DFT results

formula & system & theory & remark & result \\
\hline
Ru(0001) (clean surface) & reaction [CH2O3S]H* + RuO4 → [CH2O3S]ORuO2(OH)* at a full inhibitor layer of methanesulfonic acid (bound by MeSO3H → CH3SO3* + ½ H2; 5.7 per nm²), 1.57 nm² cell, gas at 10 Pa & transition-state theory on optB88-vdW//r²SCAN+rVV10 & not checked against measurements; each molecule is taken to wait as the bound ion; with estimated vibrations & log10 of the back-reaction rate constant in s⁻¹ at 250 °C -1.9; decadic logarithm of the reaction probability per incident molecule at 250 °C -3.0 \\
bare W(110) & reaction [C5H7O2]* + WCl5 → Cl* + [C5H7O2]WCl4* at a full inhibitor layer of acetylacetone (enol) (bound by Hacac → C5H7O2* + ½ H2; 2.7 per nm²), 1.48 nm² cell, gas at 10 Pa & transition-state theory on r²SCAN+rVV10 & not checked against measurements; from a constrained structure, not a true saddle; the top may be a constrained point on the way into the layer; with estimated vibrations & log10 of the back-reaction rate constant in s⁻¹ at 400 °C 7.0 \\
Cu(111) (clean surface) & reaction C2H3O2* + H2O → AcOH + OH* at a full inhibitor layer of acetic acid (bound by AcOH → C2H3O2* + ½ H2; 6.7 per nm²), 1.48 nm² cell, gas at 10 Pa & transition-state theory on r²SCAN+rVV10 & this method missed its lab check on layers' densities and losses & log10 of the back-reaction rate constant in s⁻¹ at 250 °C 8.9; Arrhenius desorption energy E$_{des}$ of the gaseous product, T = 250 °C 1.07 eV; log10 A (s⁻¹) for desorption of the gaseous product at 250 °C 18.9; log10 of the rate coefficient for desorption of the gaseous product in s⁻¹ at 250 °C 8.6; decadic logarithm of the reaction probability per incident molecule at 250 °C -4.8 \\
clean TiN(100) & reaction C4H9S* + H2 → BuSH + H* at a full inhibitor layer of butanethiol (bound by BuSH → C4H9S* + ½ H2; 5.6 per nm²), 1.78 nm² cell, gas at 10 Pa & transition-state theory on rev-vdW-DF2//r²SCAN+rVV10 & r2SCAN+rVV10 missed its lab check on layers' densities and losses; a higher saddle may lie on the way; an unconfirmed saddle; with estimated vibrations & log10 of the back-reaction rate constant in s⁻¹ at 250 °C 12.9; decadic logarithm of the reaction probability per incident molecule at 250 °C -9.1 \\
amorphous HfO$_2$ surface bearing 6.7 OH groups per nm² & reaction O-H* + SiPh(OMe)3 → O-SiPh(OMe)2* + MeOH (SiPh(OMe)3 = trimethoxy(phenyl)silane), 1.19 nm² cell, gas at 10 Pa & transition-state theory on ωB97M-V//r²SCAN+rVV10 & r2SCAN+rVV10 missed its lab check on sticking probabilities; one patch of a glass that a learned potential made; the saddle covers only part of the step & log10 of the back-reaction rate constant in s⁻¹ at 250 °C 7.9; decadic logarithm of the reaction probability per incident molecule at 250 °C -0.2 \\
Mo(110) (clean surface) & reaction CH3S* → CH3* + S* at a full inhibitor layer of methanethiol (bound by MeSH → CH3S* + ½ H2; 7.8 per nm²), 1.54 nm² cell & transition-state theory on r²SCAN+rVV10 & this method missed its lab check on layers' densities and losses; the products may lie far above their lowest places & log10 of the back-reaction rate constant in s⁻¹ at 250 °C 4.9 \\
amorphous SiO2 with 4.1 OH per nm² & reaction [C4H9O3P]H* + Hf(NEtMe)4 → [C4H9O3P]Hf(NEtMe)3* + HNEtMe (Hf(NEtMe)4 = tetrakis(ethylmethylamido)hafnium) at a full inhibitor layer of butylphosphonic acid (bound by BuPO3H2 + OH* → PC4H10O3* + H2O; 3.4 per nm²), 1.45 nm² cell, gas at 10 Pa & transition-state theory on HSE06-D3(BJ)//r²SCAN+rVV10 & not checked against measurements; a chelated product may be lower; from a constrained structure, not a true saddle; one patch of a glass that a learned potential made; the slab has a lower form; the top may be a constrained point on the way into the layer; with estimated vibrations & log10 of the back-reaction rate constant in s⁻¹ at 250 °C -1.8 \\
amorphous Si$_3$N$_4$ with 4.3×10¹⁴ cm⁻² NH$_2$ and 4.3×10¹⁴ cm⁻² NH & reaction N-H* + MoO2Cl2 → N-MoO2Cl* + HCl at a full inhibitor layer of 1,2,4-triazole (bound by triazole + NH2* → C2H2N3* + NH3; 3.4 per nm²), 1.16 nm² cell, gas at 10 Pa & transition-state theory on optB88-vdW//r²SCAN+rVV10 & not checked against measurements; its edge-sharing tetrahedra may be unusually reactive; one patch of a glass that a learned potential made; other bonds change too; the slab has a lower form; with estimated vibrations & log10 of the back-reaction rate constant in s⁻¹ at 400 °C 8.6; Arrhenius desorption energy E$_{des}$ of the gaseous product, T = 400 °C 0.75 eV; log10 of the rate coefficient for desorption of the gaseous product in s⁻¹ at 400 °C 9.9 \\